DFT results

Formula & Space group & Functional & Remark & Result \\
\hline
orthorhombic ScCrSi & Pnma, #62 & r2SCAN meta-GGA & - & mean Cr spin magnetic moment including the spin polarization it induces 3.46 μB \\
NaSr2IrO6 & P21/c & r2SCAN meta-GGA & - & mean Ir spin magnetic moment including the spin polarization it induces 2 μB \\
LaGdV2O8 & I-4m2 & r2SCAN meta-GGA & - & mean Gd spin magnetic moment including the spin polarization it induces 7 μB \\
La2FeGaO6 & P21/c & r²SCAN+U & - & mean Fe spin magnetic moment including the spin polarization it induces 5 μB \\
monoclinic CsFeI₄ & P2₁/c, #14 & r²SCAN+U+rVV10 & - & mean Fe spin magnetic moment including the spin polarization it induces 5 μB \\
tetragonal ScCrAsO₆ & P4₂nm, #102 & r²SCAN+U & - & mean Cr spin magnetic moment including the spin polarization it induces 2 μB \\
orthorhombic Li₃Ni₂F₇ & Cmc2₁, #36 & r²SCAN+U & - & mean Ni spin magnetic moment including the spin polarization it induces 2 μB \\
tetragonal Ti₂Ni & I4/mcm, #140 & r2SCAN meta-GGA & With all its spins parallel, the crystal lies 22 meV per spin above this order in r2SCAN, which is far less than in the model. So its spins don't follow the model, and none of these values can be relied on & mean Ti spin magnetic moment including the spin polarization it induces 0.88 μB \\